Calculated properties

When the aqueous cleavage of the Ta-O bond of TaO(OH)2-OTaO(OH)2 (a cluster model of Ta2O5) by F⁻ (6 further explicit waters, etchant at 1 mol/L, a path on which the metal first binds the new group) is calculated with ωB97M-V/SMD//B3LYP-D4 (remark: this method missed its lab check; includes the metal's uptake of water; the metal may hold too few waters; forms with a further bridge, which can be much lower, were left out), the product-complex free energy at 25 °C, referenced to the free reactants is -108.3 kJ mol⁻¹.

We ran ωB97M-V/SMD//B3LYP-D4 on the reaction of SiF3–N(CH3)2 (model compound for SiCN) with HF and the H3O⁺ ion that cleaves the Si–N linkage in water (3 extra explicit H2O, [preassociated etchant] = 1 M, associative mechanism) (remark: this method missed its lab check) and found that its product-complex free energy at 25 °C, referenced to the free reactants is -122.4 kJ mol⁻¹.

We ran LC-ωPBE-D3(BJ)/SMD//B3LYP-D4 on the aqueous cleavage of the Si-N bond of SiF3-NHSiH3 (a cluster model of silicon nitride) by acid hydrolysis with H3O⁺ (1 further explicit water, etchant at 1 mol/L, associative path) (remark: this method missed its lab check; with so few waters the separated reactants lie too high, so the etchant seems too reactive) and found that its product-complex free energy at 25 °C, referenced to the free reactants is -42.9 kJ mol⁻¹.

When the breaking of the Si-O bond in a cluster model of SiO2, Si(OH)2F-OSiH3, on reaction with H3PO4 in the aqueous phase (1 M etchant, no further explicit water, associative path) is calculated with r2SCAN-D4/SMD//B3LYP-D4 (remark: this method missed its lab check), the product-complex free energy at 25 °C, referenced to the free reactants is 29.1 kJ mol⁻¹.

When the H3PO4-assisted SiF3-NHSi(OH)3 + H2O reaction (aqueous Si–N cleavage, silicon nitride cluster model) (associative pathway, 3 additional explicit waters, etchant concentration 1 mol/L) is calculated with ωB97M-V/SMD//B3LYP-D4 (remark: this method missed its lab check), the product-complex free energy at 25 °C, referenced to the free reactants is -39.7 kJ mol⁻¹.

When the aqueous reaction Zr(OH)3-OSi(OH)3 + H3PO4 (Zr–O cleavage, Zr silicate cluster model) (pathway with the entering group first bound to the metal, at 1 M etchant with 3 more explicit waters) is calculated with r2SCAN-D4/SMD//B3LYP-D4 (remark: this method missed its lab check; includes the metal's uptake of water; the metal may hold too few waters; forms with a further bridge, which can be much lower, were left out), the product-complex free energy at 25 °C, referenced to the free reactants is -65.5 kJ mol⁻¹.

When the aqueous cleavage of the In-As bond of In(OH)2(H2O)-AsH2 (a cluster model of InAs) by HF (3 further explicit waters, etchant at 1 mol/L, a path on which the metal first binds the new group) is calculated with ωB97M-V/C-PCM//B3LYP-D4 (remark: this method missed its lab check; includes the metal's uptake of water; the metal may hold too few waters), the product-complex free energy at 25 °C, referenced to the free reactants is 8.6 kJ mol⁻¹.

We ran LC-ωPBE-D3(BJ)/SMD//B3LYP-D4 on the wet-etch step in which aqueous F⁻ breaks the Si-Ge bond of the SiGe cluster model SiH2(GeH3)-GeH3 (associative pathway, 2 additional explicit waters, etchant concentration 1 mol/L) (remark: this method missed its lab check) and found that its product-complex free energy at 25 °C, referenced to the free reactants is -15.8 kJ mol⁻¹.

We ran PBE0-D3(BJ)/SMD//B3LYP-D4 on the reaction of TaO(OH)2–OTaO(OH)2 (model compound for Ta2O5) with HF and the H3O⁺ ion that cleaves the Ta–O linkage in water (with 3 extra waters treated explicitly, 1 mol L⁻¹ preassembled etchant, metal first coordinates the incoming group) (remark: this method missed its lab check; includes the metal's uptake of water; the metal may hold too few waters; forms with a further bridge, which can be much lower, were left out) and found that its product-complex free energy at 25 °C, referenced to the free reactants is -93.5 kJ mol⁻¹.

We ran r2SCAN-D4/SMD//B3LYP-D4 on the aqueous cleavage of the Si-O bond of SiF3-OSi(OH)F2 (a cluster model of SiO2) by water (3 further explicit waters, in pure water, associative path) (remark: this method missed its lab check) and found that its product-complex free energy at 25 °C, referenced to the free reactants is -6.9 kJ mol⁻¹.

When Si-O bond breaking by HF2⁻(aq) in SiO2 modeled as a SiF3-OSiH3 cluster (associative pathway, 4 additional explicit waters, etchant concentration 1 mol/L) is calculated with LC-ωPBE-D3(BJ)/SMD//B3LYP-D4 (remark: this method missed its lab check), the product-complex free energy at 25 °C, referenced to the free reactants is -39.4 kJ mol⁻¹.

When the aqueous reaction Sn(OH)3-OSi(OH)3 + F⁻ (Sn–O cleavage, Sn silicate cluster model) (pathway with the entering group first bound to the metal, at 1 M etchant with 3 more explicit waters) is calculated with ωB97M-V/C-PCM//B3LYP-D4 (remark: this method missed its lab check; includes the metal's uptake of water; the metal may hold too few waters; forms with a further bridge, which can be much lower, were left out), the product-complex free energy at 25 °C, referenced to the free reactants is -77.2 kJ mol⁻¹.

When the wet-etch reaction in which aqueous HF2⁻ breaks the Ge-Ge bond of germanium modeled as a Ge(OH)2F-GeH3 cluster (associative pathway, 3 additional explicit waters, etchant concentration 1 mol/L) is calculated with PBE0-D3(BJ)/SMD//B3LYP-D4 (remark: this method missed its lab check), the product-complex free energy at 25 °C, referenced to the free reactants is 11.2 kJ mol⁻¹.

We ran r2SCAN-D4/SMD//B3LYP-D4 on hydrolysis of the Ga–O bond in the Ga2O3 cluster model GaF2(H2O)-OGa(OH)2(H2O) by H2O in aqueous solution (hydrolytic cleavage in neat water with 3 additional explicit waters) (remark: this method missed its lab check; includes the metal's uptake of water; the metal may hold too few waters; forms with a further bridge, which can be much lower, were left out) and found that its product-complex free energy at 25 °C, referenced to the free reactants is -30.6 kJ mol⁻¹.

We ran LC-ωPBE-D3(BJ)/SMD//B3LYP-D4 on the wet-etch step in which aqueous F⁻ breaks the Si-O bond of the SiO2 cluster model SiF3-OSiH3 (associative pathway, 2 additional explicit waters, etchant concentration 1 mol/L) (remark: this method missed its lab check) and found that its product-complex free energy at 25 °C, referenced to the free reactants is -29.4 kJ mol⁻¹.